1. BiAgBa<sub>2</sub> (Fm-3m, no. 225), temperature: 300, bands: hse06, carriers: holes, doping: 19: AMSET without the carriers' screening of phonons (r²SCAN's bands fitted to HSE06's, with spin-orbit coupling) AMSET-calculated hole mobility μ<sub>h</sub> at 300 K 526 cm²/Vs, AMSET-calculated p-type mobility at 300 K along the axis with the second-highest mobility 526 cm²/Vs, relative contribution of polar optical phonons to hole scattering in the pure crystal at 300 K 93 %, inverse hole lifetime due to polar phonons in the impurity-free crystal at 300 K 17.8 per ps, hole mobility at p = 10¹⁹ cm⁻³ and 300 K (AMSET) 420 cm²/Vs, hole conductivity σ<sub>p</sub> from AMSET (10¹⁹ holes/cm³, 300 K) 673 S/cm
2. CrHg<sub>3</sub>O<sub>6</sub> (P3<sub>1</sub>21, no. 152): r²SCAN enthalpy of formation -0.99 eV per atom
3. Sn<sub>4</sub>Pt<sub>4</sub>Hf<sub>3</sub>Lu (P-43m, no. 215): r²SCAN enthalpy of formation -1.09 eV per atom
4. Hf<sub>4</sub>Sb<sub>5</sub>Te<sub>3</sub> (Pmm2, no. 25): r²SCAN modulus of elasticity in shear 48 GPa, tensile modulus 121 GPa
5. KCoO2 (P4/nmm), temperature: 300: HSE fraction of the scattering of heat-carrying phonons arising from four-phonon (4ph) processes in an HSE06 Boltzmann transport calculation at 300 K 12.0 %, thermal-conductivity-weighted median phonon mean free path at 300 K from HSE06 BTE calculations 20.7 nm
6. Ga<sub>4</sub>Pd<sub>5</sub>O<sub>16</sub> (C2/m, no. 12): r²SCAN modulus of elasticity in shear 34 GPa, tensile modulus 87 GPa
7. cristobalite-type BAsO<sub>4</sub> (I-4, no. 82), temperature: 300: HSE lattice thermal conductivity along the c axis at 300 K (BTE, HSE06) 35.32 W m-1 K-1
8. double perovskite TiCoPr<sub>2</sub>O<sub>6</sub>: r²SCAN+U enthalpy of formation -3.18 eV per atom
9. Mg<sub>5</sub>Bi<sub>4</sub>Y<sub>15</sub>AsSe<sub>15</sub> (P4/mmm, no. 123), wavelength: 555, thickness: 200: r²SCAN+rVV10, for the best-conducting or the mean polarisation (remark: above a zero of ε1 at 1.86 eV that is too damped to count) lowest plasmon energy for the electric field along the most conductive direction or averaged over directions 15.87 eV
10. FeCrO2(OH)2 (R3m), (0001) surface: r²SCAN+rVV10 (remark: may be polar) specific surface energy 0.85 J/m²
11. PbZnP<sub>8</sub> (P4/nmm, no. 129): r²SCAN magnetic moment per atom 0.00 Bohr magnetons per atom
12. Mo<sub>2</sub>P (P-62m, no. 189), (20-21) face: r²SCAN specific surface energy 1.52 J/m²
13. CoTe (P4/nmm, no. 129): r²SCAN enthalpy of formation -0.01 eV per atom; vs expt.: CoTe (P63/mmc): formation enthalpy -39 kJ/mol (298 K)
14. MoZnO<sub>2</sub> (P4<sub>2</sub>/mmc, no. 131), temperature: 300: Boltzmann equation in PET-OMat, on a structure that the potential relaxed and DFT didn't relative coherence contribution to the lattice thermal conductivity at 300 K (BTE, machine-learned potential) 0.72 %, four-phonon scattering fraction for heat-carrying phonons at 300 K (BTE, MLIP) 11.6 %, thermal-conductivity-weighted median phonon mean free path at 300 K from the BTE with a machine-learning interatomic potential 58.4 nm, κ<sub>ph</sub>(300 K) along a from Boltzmann transport with a machine-learned force field 27.48 W m-1 K-1, MLIP-based phonon thermal conductivity in the b direction at 300 K from Boltzmann transport theory 27.48 W m-1 K-1, c-axis phonon thermal conductivity κ<sub>ph</sub> at T = 300 K (Boltzmann transport equation, MLFF) 18.55 W m-1 K-1
15. Sn<sub>2</sub>Mn<sub>3</sub>Li<sub>3</sub> (Cmmm, no. 65): r²SCAN lowest energy among non-FM spin configurations, referenced to FM -85 meV per magnetic atom
16. Hf<sub>4</sub>Cr<sub>3</sub>Ag<sub>2</sub>Si<sub>3</sub>O<sub>24</sub> (C2, no. 5): r²SCAN crystal density 4.64 g cm⁻³, formation energy ΔE<sub>cp</sub> relative to the most competing phases 59 meV per atom, atomization energy per atom 6.03 eV per atom